Simulation summary

formula	symmetry	case	theory	remark	result
wurtzite GaN	P63mc	Li on Ga's site next to Sc on Ga's site, charge 0, spin 1, about Cs symmetry, nucleus: N with 3 Ga at 1.94 to 1.96 Å and 1 Li at 2.22 Å, with the most spin, mean of 2 alike	r²SCAN on HSE06 geometries	in a test radical the isotropic part was over 25% off the all-electron value	¹⁴N isotropic hyperfine coupling constant 22.0 MHz; nitrogen-14 anisotropic hyperfine parameter (A∥ − a)/2 15.4 MHz
AlN	-	strontium on the aluminum site, charge 0, spin 1/2, about Cs symmetry, nucleus: N with 3 Al at 1.90 to 1.93 Å and 1 Sr at 2.28 Å, with the most spin	DD-PBE0 on HSE06 geometries	-	¹⁴N isotropic hyperfine coupling constant 24.6 MHz; nitrogen-14 anisotropic hyperfine parameter (A∥ − a)/2 36.1 MHz; ¹⁴N quadrupole coupling constant e²qQ/h 4.87 MHz; atomic spin population (Voronoi partitioning) 0.751 electrons
cubic BN	-	hydrogen–carbon complex (H$_{\mathrm{i}}$–C$_{\mathrm{N}}$), charge -1, spin 1/2, about Cs symmetry, nucleus: N with 1 H at 1.04 Å and 3 B at 1.53 Å, 2.38 Å from the atom with the most spin	HSE06 hybrid DFT	this charge is never the stable one	¹⁴N isotropic hyperfine coupling constant 38.4 MHz; nitrogen-14 anisotropic hyperfine parameter (A∥ − a)/2 3.57 MHz; atomic spin population (Voronoi partitioning) 0.060 electrons; s-projected spin magnetization within the atom's PAW sphere 0.012 electrons; net p-electron spin within the atom's projector augmented-wave sphere 0.042 electrons